Calculated properties

Mn3HgS3Se in Pm by PBE => formation energy -0.54 eV atom⁻¹